Simulation summary

[EAM (force field)] TaAl (10-10) surface (R-3m), 6.7 Å thin film: γ_surf = 1.42 J m-2